First-principles data

r2SCAN run on Sc2AgSn [Fm-3m] finished: Bader volume averaged over Sc sites = 12.8 Å^3, Bader volume averaged over Ag sites = 25.8 Å^3, Bader volume averaged over Sn sites = 33.1 Å^3